Calculated properties

vdW-DF run on PbCdI₄ (No. 166), Al substitutional on Pb, substituted fraction x = 1/4 (remark: doubtful: it includes the strain energy of another functional's geometry) finished: substitution energy E_sub = 1.09 eV
AM05 run on GeSi₂C₂Sn (No. 119), Bi substitutional on Sn, substituted fraction x = 1/5 (remark: doubtful: it includes the strain energy of another functional's geometry) finished: substitution energy E_sub = 2.24 eV
r2SCAN meta-GGA run on Zr₆FeTe₂ (No. 157), Se substitutional on Te, substituted fraction x = 1/6 finished: substitution energy E_sub = -0.58 eV
DFT (PBE) run on HfSnS2Se2 (Pm), Ti substituting for Hf, 1 in 4 (remark: doubtful: it includes the strain energy of another functional's geometry) finished: substitution energy E_sub = 0.89 eV
r2SCAN meta-GGA run on MgS (P63mc), Ag substituting for Mg (site 1 of 2), 1 in 16 finished: substitution energy E_sub = 4.18 eV
DFT-LDA run on monoclinic ZrO2 (P21/c), Nb substituting for Zr, 1 in 8 (remark: doubtful: it includes the strain energy of another functional's geometry) finished: substitution energy E_sub = 3.30 eV
DFT-LDA run on GaAlSb₂ (No. 6), In substitutional on Ga (site 2 of 3), substituted fraction x = 1/6 (remark: doubtful: it includes the strain energy of another functional's geometry) finished: substitution energy E_sub = 0.14 eV
MACE-MPA-0 (machine-learned potential) run on wurtzite BN, C substitutional on N, substituted fraction x = 1/36 finished: substitution energy E_sub = 2.90 eV
DFT (PBE) run on GeO₂ (No. 12), vanadium substitutional on Ge (5-fold site), substituted fraction x = 1/12 finished: substitution energy E_sub = -2.75 eV
r2SCAN meta-GGA run on LaY2LuO6 (P3m1), Sn substituting for Lu, 1 in 4 (remark: doubtful) finished: substitution energy E_sub = 6.51 eV
MACE-MPA-0 (machine-learned potential) run on HfTaNb₄N₆ (No. 6), O substitutional on N (next to 1 Hf, 3 Nb and 2 Ta), substituted fraction x = 1/12 finished: substitution energy E_sub = -0.75 eV
SevenNet-0 (machine-learned potential) run on PtNiGeSi (No. 6), Ga substitutional on Pt (next to 2 Ge, 2 Ni, 2 Pt and 4 Si), substituted fraction x = 1/8 finished: substitution energy E_sub = 1.41 eV
PBEsol+D3(BJ) run on MgZnO₂ (No. 38), Al substitutional on Zn (site 3 of 3), substituted fraction x = 1/6 (remark: doubtful: it includes the strain energy of another functional's geometry) finished: substitution energy E_sub = -1.28 eV
SevenNet-0 (machine-learned potential) run on chalcopyrite LiGaTe₂, Ge substitutional on Ga, substituted fraction x = 1/10 finished: substitution energy E_sub = 0.79 eV
DFT (PBEsol) run on SiSn (R-3m), Co substituting for Si, 1 in 14 finished: substitution energy E_sub = 1.41 eV
DFT-LDA run on MgSn₄GeO₆ (No. 25), F substitutional on O (next to 2 Mg), substituted fraction x = 1/12 (remark: doubtful: it includes the strain energy of another functional's geometry) finished: substitution energy E_sub = -0.27 eV
PET-OMat-S (machine-learned potential) run on HfZr₃N₄ (No. 65), Nb substitutional on Hf, substituted fraction x = 1/4 finished: substitution energy E_sub = 1.67 eV
r2SCAN meta-GGA run on Na₅C₃N₆ (No. 229), H substitutional on C, substituted fraction x = 1/6 (remark: doubtful: it includes the strain energy of another functional's geometry) finished: substitution energy E_sub = 7.27 eV
optB88-vdW run on Sc₆CdIn (No. 187), W substitutional on Sc (site 2 of 2), substituted fraction x = 1/18 (remark: doubtful: it includes the strain energy of another functional's geometry) finished: substitution energy E_sub = 0.93 eV
DFT (PBE) run on cubic ZnTe, Li substitutional on Zn, substituted fraction x = 1/16 finished: substitution energy E_sub = -0.13 eV
AM05 run on PdNiGeSi (P21), Pt substituting for Ni, 1 in 8 (remark: doubtful: it includes the strain energy of another functional's geometry) finished: substitution energy E_sub = -0.03 eV
AM05 run on Ga₃Al₃P₄Sb₂ (No. 25), Sn substitutional on Sb (next to 4 Ga), substituted fraction x = 1/4 (remark: doubtful: it includes the strain energy of another functional's geometry) finished: substitution energy E_sub = 0.71 eV
DFT (PBEsol) run on Li₂IrReO₆ (No. 146), Ta substitutional on Re, substituted fraction x = 1/4 (remark: doubtful) finished: substitution energy E_sub = -3.51 eV
DFT (PBEsol) run on GaAlInP₃ (No. 156), Mg substitutional on Al, substituted fraction x = 1/4 finished: substitution energy E_sub = 0.95 eV